Simulation summary

We ran DD-r2SCAN on Mg_{Si}-C_{i} in 4H-carborundum in No. 186 (on the quasi-cubic site of Si, net spin 1 μB at charge -1 and 0 μB at charge -2) (remark: such barriers missed their lab check, and real ones can be far lower) and found that its classical barrier for electron capture at charge state -1 (configuration-coordinate diagram) is 0.05 eV, its Marcus-theory energy barrier to electron capture, initial charge -1 is 0.04 eV and its non-radiative hole-capture barrier by Marcus theory, starting from charge state -2 is 2.23 eV. When an O atom (bonded to 1 Ga and 2 Zn; 3.72 Å from the defect) at an O vacancy (charge +2; the missing O was bonded to 2 Ga and 1 Zn; nearest metals Zn at 2.1 Å, Ga at 2.1 Å, Ga at 2.5 Å, Ga at 3.1 Å and Ga at 3.7 Å) in amorphous GaZnO_x (Ga/Zn = 1/1) is calculated with HSE06 on r2SCAN geometries (remark: such values missed their lab check; a learned potential made the glass; includes a lasting rearrangement of the glass), the NQCC C_Q for ¹⁷O is 5.35 MHz. When a bilayer of boron phosphide on WSSe (Se-W-S from the bottom) with its upper layer shifted 5/12 of the cell's long diagonal from AbA Ac stacking (sites lettered from the bottom, anions in capitals, strained to a common lattice, AbA Ba is at 1/3) is calculated with r2SCAN+rVV10 (remark: not checked against measurements), the energy difference from the AbA Ba stacking is 0.28 meV per unit cell, the vertical separation between the closest atomic planes of neighboring layers is 3.547 Å and the electrostatic potential difference (vacuum above minus vacuum below) is -648.4 mV. When an In atom (bonded to 6 O; 3.65 Å from the defect) at an O vacancy holding one H (charge +1; as H on metal; the missing O was bonded to 2 In and 2 Ga; nearest metals Ga at 1.8 Å, Ga at 2.6 Å, In at 2.7 Å, Ga at 3.5 Å and Ga at 3.5 Å) in amorphous InGaO_x (In/Ga = 2/1) is calculated with LAK on r2SCAN geometries (remark: such values missed their lab check, which had only other elements; a learned potential made the glass; includes a lasting rearrangement of the glass), the ¹¹⁵In quadrupolar coupling constant C_Q is -160 MHz. When Hf_{Ge}-Vac_{Ge} in α-quartz germanium oxide (charge -1, spin 1/2, about C1 symmetry, nucleus: Ge with 4 O at 1.70 to 1.78 Å, 4.01 Å from the atom with the most spin) is calculated with DD-PBE0 on HSE06 geometries (remark: the isotropic part lacks core polarization), the ⁷³Ge Fermi contact hyperfine interaction is -0.52 MHz and the b(⁷³Ge) (hyperfine tensor with A∥ = a + 2b) is -0.14 MHz. When a near-interface V_O–F complex for SiO2 on Si0.75Ge0.25(001) pseudomorphically strained to Si (0.3 Å into the Si0.75Ge0.25 from interface 1) is calculated with HISS (remark: one site in one model; shallow levels aren't counted), the equilibrium trap charge state with the Fermi level at E_v of Si0.75Ge0.25 is 1 e and the most stable defect charge when the Fermi energy is at the bottom of the Si0.75Ge0.25 conduction band is -1 e. We ran DFT (r2SCAN) on an O atom (bonded to 3 In and 1 Zn at 2.11 to 2.18 Å) in amorphous 4:1:1 indium-gallium-zinc oxide (defect-free, quenched sample 7) (remark: such values missed their lab check; a learned potential made the glass) and found that its NQCC C_Q for ¹⁷O is -1.59 MHz and its asymmetry parameter of the nuclear quadrupole interaction is 0.33. When Si_{Hf}-O_{i} in ferroelectric orthorhombic hafnium dioxide (charge -1, spin 1/2, about C1 symmetry, nucleus: Hf with 8 O at 2.08 to 2.36 Å, 2.13 Å from the atom with the most spin) is calculated with DD-PBE0 on HSE06 geometries (remark: this charge is never the stable one; the electron may be partly the host's own), the integrated spin magnetization in the atom's Voronoi volume is -0.011 electrons.